First-principles data

We ran GGA-PBEsol on randomly placed interstitial O atoms in ZrAl3 (I4/mmm) (tetragonal D0_23, ratio of defects to lattice sites 12.0:100) and found that its g(E_F), electronic density of states per atom at the Fermi level is 0.33 states/(eV atom). When a free-standing 0.75 nm thick (100) film of AlRu (Pm-3m) (5 atomic planes, Al termination on each side, ordered H adsorption on the top surface at 5.6 atoms nm⁻²) is calculated with r²SCAN, the density of states at the Fermi energy per conductor atom is 0.317 states/(eV atom). We ran r²SCAN on a free-standing 0.37 nm thick (101) film of Mo2N (I41/amd) (atomic layers: 6, termination: Mo on both faces, as-cut spacing to next Mo/N layer: 0.94 Å) (remark: magnetic here, unlike the bulk, perhaps spuriously) and found that its g(E_F), electronic density of states per atom at the Fermi level is 0.657 states/(eV atom). We ran r²SCAN on a free-standing 0.46 nm diameter [100] nanowire of Ag (Fm-3m) (4 atoms in one repeat length) and found that its g(E_F), electronic density of states per atom at the Fermi level is 0.589 states/(eV atom). When a free-standing 0.95 nm thick (110) film of Ir (Fm-3m) (7 ML thick) is calculated with PBEsol + non-self-consistent spin-orbit coupling on rescaled r2SCAN geometries, the g(E_F), electronic density of states per atom at the Fermi level is 1.48 states/(eV atom). We ran LDA on PBEsol geometries on randomly placed Ti atoms on Si sites in TiSi2 (Fddd) (2.9 per 100 lattice sites, or 4% of the Si sites) and found that its g(E_F), electronic density of states per atom at the Fermi level is 0.46 states/(eV atom). When a free-standing 0.23 nm thick (110) film of MoSi2 (I4/mmm) (number of atomic layers N = 1) is calculated with r²SCAN (remark: magnetic here, unlike the bulk, perhaps spuriously), the g(E_F), electronic density of states per atom at the Fermi level is 0.643 states/(eV atom). When randomly placed H atoms on C sites in TiC (Fm-3m) (defect-to-lattice-site ratio 2.9:100, corresponding to 6% of the carbon positions) is calculated with LDA on PBEsol geometries, the g(E_F), electronic density of states per atom at the Fermi level is 0.20 states/(eV atom). We ran PBEsol on rescaled r2SCAN geometries on a free-standing 0.76 nm thick (100) film of Rh (Fm-3m) (4 ML thick) (remark: functionals differ widely on its moments) and found that its g(E_F), electronic density of states per atom at the Fermi level is 2.18 states/(eV atom). We ran r2SCAN on PBEsol geometries on randomly placed P atoms on Si sites in CoSi (P213) (defect-to-lattice-site ratio 6.2:100, corresponding to 12% of the silicon positions) and found that its g(E_F), electronic density of states per atom at the Fermi level is 0.29 states/(eV atom). When randomly placed Al atoms on Cu sites in CuAl2 (I4/mcm) (6.2 per 100 lattice sites, or 19% of the Cu sites) is calculated with r2SCAN on PBEsol geometries, the g(E_F), electronic density of states per atom at the Fermi level is 0.27 states/(eV atom). When randomly placed Si vacancies in ZrSi2 (Cmcm) (2.9 per 100 lattice sites, or 4% of the Si sites) is calculated with GGA-PBEsol, the g(E_F), electronic density of states per atom at the Fermi level is 0.23 states/(eV atom). When randomly placed Al atoms on Ru sites in Ru (P63/mmc) (12.0 per 100 lattice sites) is calculated with GGA-PBEsol, the g(E_F), electronic density of states per atom at the Fermi level is 0.85 states/(eV atom). When randomly placed Cl atoms on Rh sites in AlRh (Pm-3m) (defect-to-lattice-site ratio 6.1:100, corresponding to 12% of the rhodium positions) is calculated with r2SCAN on PBEsol geometries (remark: many defects may have changed form on relaxing), the g(E_F), electronic density of states per atom at the Fermi level is 0.24 states/(eV atom). When a free-standing 0.69 nm thick (100) film of TaAs (I41md) (4 atomic layers) is calculated with RPBE on rescaled r2SCAN geometries, the g(E_F), electronic density of states per atom at the Fermi level is 0.312 states/(eV atom). When a free-standing 0.77 nm thick (100) film of NiSi (Pnma) (12 atomic planes, both surfaces ending in Si 0.87 Å above the adjacent Ni plane as cut, ordered N overlayer adsorbed on the upper surface at a coverage of 5.4 atoms nm⁻²) is calculated with PBEsol on rescaled r2SCAN geometries (remark: partly reconstructed from the ideal cut), the density of states at the Fermi energy per conductor atom is 0.377 states/(eV atom).